MACE-MPA-0 (machine-learned potential) run on La4Y2O9 (R3), (0001) in-plane biaxial strain of -0.5% (remark: without LO-TO splitting) finished: top optical phonon = 511 cm⁻¹
DFT (PBEsol) run on ScCd4 (I4/m), [001] axis strained uniaxially by -3% finished: volume = 20.4 Å³ per atom